Ti<sub>3</sub>NbCN<sub>3</sub> (R3m), neutral vacant Ti site (site 1 of 3), 32 atoms per supercell / DFT-PBE / electronic density of states near the Fermi level (within about 0.4 eV) 0.368 states/eV per atom
HfZrSe4 (R-3m), neutral Se vacancy (next to 3 Hf, 3 Se and 1 Zr), 24-atom cell / DFT-PBEsol / electronic density of states near the Fermi level (within about 0.4 eV) 0.343 states/eV per atom
HfTa2C3 (C2/m) / AM05 / electronic density of states near the Fermi level (within about 0.4 eV) 0.270 states/eV per atom
ZrTa<sub>3</sub>C<sub>4</sub> (P2<sub>1</sub>/m), neutral vacant C site (next to 3 Ta and 3 Zr), 32 atoms per supercell / DFT-PBE / electronic density of states near the Fermi level (within about 0.4 eV) 0.323 states/eV per atom